First-principles data

With r2SCAN meta-GGA, we obtain for K2MnGeF6 [R-3] (-1% biaxial strain in the (0001) plane) a net magnetization of 0.50 Bohr magnetons per atom.
With r²SCAN+D3(BJ)-ATM, we obtain for Ti9O17 [P-1] (+1% biaxial strain in the (010) plane) a density of states within about 0.4 eV of the Fermi energy of 0.524 states/eV per atom, a strain energy of 2.452 meV per atom and a mean in-plane stress σ_∥ (positive = tensile) of 3.628 GPa.
With r2SCAN meta-GGA, we obtain for ordered InAs₀.₂₅Sb₀.₇₅ [R3m] (same cell size and shape as In₄PSb₃) a mean distance to the closest neighbouring atom of 2.743 angstrom and an average distance from the As site to its 4 nearest neighbors of 2.698 angstrom.
Calculations on H₂Mn₂O₃ [P3̄m1] (same cell size and shape as H₂Zn₂O₃) with rev-vdW-DF2 yield a mean distance to the closest neighbouring atom of 1.484 angstrom and an average distance from the Mn site to its 6 nearest neighbors of 2.169 angstrom.
With r2SCAN meta-GGA, we obtain for Cs₂LaRuO₆ [Fm3̄m] a mean atomic volume of 16.3 A^3/atom.
Calculations on NaLiZnTe₂ [P3m1] (under biaxial strain of -1.5% in the (0001) plane) with optB88-vdW+U yield a calculated direct band gap of 1.037 eV.
Calculations on CoPtNi2 [I-4m2] with PET-OMat-S (machine-learned potential) yield an elastic stiffness constant C44 of 120.1 GPa, a ν (Hill average) of 0.281, a polycrystalline P-wave velocity of 4.893 km/s, an aggregate shear-wave velocity V_S of 2.701 km/s and an elastic Debye temperature θ_D of 390.3 K.
With r²SCAN+D3(BJ)-ATM, we obtain for Sr2Zr3O8 [C2/m] (at 12 GPa) a mean atomic volume of 14.0 A^3/atom.
Calculations on NbRuFeIn [F4̄3m] (under biaxial strain of +3% in the (001) plane) with MACE-MPA-0 (machine-learned potential) yield a strain energy of 23.53 meV per atom and a mean in-plane stress σ_∥ (positive = tensile) of 7.688 GPa.
With GLLB-SC, we obtain for thoreaulite (Ta₂SnO₆) (under biaxial strain of -1.5% in the (010) plane) a calculated direct band gap of 3.196 eV.
With HSE06+D3(BJ), we obtain for ScInSe₃ [R3m] a calculated direct band gap of 1.846 eV.
With MS1, we obtain for Cs₂NiF₅ [P4/mmm] a highest spin magnetic moment among all atomic sites of 0.830 Bohr magnetons.